Computed values

compound	symmetry	system	functional	remark	result
SrAlPdGe2	I-4m2	-	r2SCAN+SOC	-	computed band gap 0.0 eV
MnTe2	P63/mmc, hexagonal	-	r2SCAN+rVV10	not the ground state; doubtful	lattice constant c 12.47 Å
BaSrNi2Si2	P4mm, tetragonal	-	HSE06 hybrid DFT	-	bulk modulus 30 GPa
Ti4MoWC4	Pm, monoclinic	+1.5% biaxial strain in the (001) plane	PET-MAD-S 1.6 (machine-learned potential)	-	energy relative to the unstrained cell 6.418 meV/atom; mean in-plane stress, positive in tension 5.780 GPa
MgHgSi2P4	I-4, tetragonal	-	DFT (PBEsol)	-	elastic constant C44 50.07 GPa; Poisson's ratio (Hill average) 0.300; longitudinal speed of sound in a polycrystal 5.674 km/s; transverse speed of sound in a polycrystal 3.030 km/s; elastic Debye temperature 366.6 K
Ag5Pt	Pmmm, orthorhombic	-	HSE06 hybrid DFT	without LO-TO splitting	highest zone-center phonon 164 cm-1
AgF	P63/mmc, hexagonal	-1.2% biaxial strain in the (0001) plane	MS-B86bl	-	energy relative to the unstrained cell 0.748 meV/atom; mean in-plane stress, positive in tension -0.446 GPa
GaAlB2P4	Amm2	-	HSE06 hybrid DFT	-	formation energy -0.3 eV/atom
CsCl-type BaTe	-	-	HSE06 hybrid DFT	-	computed band gap 1.5 eV
LiLa2CuO2S2	P-4m2, tetragonal	-1.6% biaxial strain in the (100) plane	r2SCAN meta-GGA	without LO-TO splitting	highest zone-center phonon 493 cm-1
InAlB2P4	Pmm2	at 10 GPa	DFT-LDA	without LO-TO splitting	highest zone-center phonon 701 cm-1
CaY3	P4/mmm, tetragonal	-	HISS	doubtful: it includes the strain energy of another functional's geometry	energy relative to the P-6m2 structure 50.98 meV/atom